Calculated properties

(2×1) Si(100) with one hydrogen atom chemisorbed on each atom of the surface dimers, etch step (*Si)2(*SiH)SiH + NF2(g) → (*Si)2(*SiH)Si• + NHF2(g) (NF2• taking H), periodic slab with a lateral area of 1.18 nm² by transition-state theory on RPBE//r2SCAN+rVV10 (remark: r2SCAN+rVV10 missed its lab check on barriers; semilocal DFT tends to lower or remove radicals' barriers) => decadic logarithm of the barrier-crossing frequency per vacant site in s⁻¹ from the gas at 1 Torr and 25 °C -6.0, decadic logarithm of the barrier-crossing frequency per vacant site in s⁻¹ from the gas at 1 Torr and 250 °C -2.3, decadic logarithm of the barrier-crossing frequency per vacant site in s⁻¹ from the gas at 1 Torr and 600 °C -0.1
SiO₂(101) (α-cristobalite) with 4.9 F nm⁻², etch step F2(g) → 2 F (near the surface, with no covalent bond to it), with none of the surface's bonds parted, where F isn't free, but shares its unpaired electron with O, 2.0 Å away (the first reaction of F2 near the Si-O back bond of (*O)SiF3; once the site has reacted with 2 HF), lateral cell area of 1.63 nm² by transition-state theory on HSE06-D3(BJ)//r2SCAN+rVV10 (remark: r2SCAN+rVV10 missed its lab check on barriers; a spin crossing wasn't calculated; another bond may react more easily; its electronic state is in doubt) => common logarithm of the reaction frequency per free site in s⁻¹ at 25 °C, gas supplied at 1 Torr -17.8, common logarithm of the reaction frequency per free site in s⁻¹ at 250 °C, gas supplied at 1 Torr -8.9, common logarithm of the reaction frequency per free site in s⁻¹ at 600 °C, gas supplied at 1 Torr -3.9
Si₀.₅Ge₀.₅(100) (2×1) reconstruction with one Cl on each atom of the dimers, etch step Cl2(g) → Cl (held as an anion, near the surface but with no covalent bond to it) + Cl (on the site's own Si and its neighbour Ge), with the surface's Si-Ge (the named bond) parted (the first reaction of Cl2 near the Si-Ge dimer bond of (*Ge)(*GeCl)(*Si)SiCl), lateral cell area of 1.22 nm² by transition-state theory on rev-vdW-DF2//r2SCAN+rVV10 (remark: r2SCAN+rVV10 missed its lab check on barriers; another bond may react more easily; one random arrangement of the alloy) => common logarithm of the reaction frequency per free site in s⁻¹ at 25 °C, gas supplied at 1 Torr -2.5, common logarithm of the reaction frequency per free site in s⁻¹ at 250 °C, gas supplied at 1 Torr -0.4, common logarithm of the reaction frequency per free site in s⁻¹ at 600 °C, gas supplied at 1 Torr 0.9, log10 k (k in s⁻¹) at 25 °C, starting from the adsorbed state 4.5, log10 k (k in s⁻¹) at 250 °C, starting from the adsorbed state 7.7